DFT results

Crystal	Symmetry	Theory	Result
CaMnP2O7	P2_1/c	r²SCAN+U	nearest neighbours (P–O) 1.52 Å; nearest neighbours (Mn–O) 2.16 Å; nearest neighbours (Ca–O) 2.30 Å
RuIr2	P-3m1	r²SCAN	nearest neighbours (Ru–Ir) 2.68 Å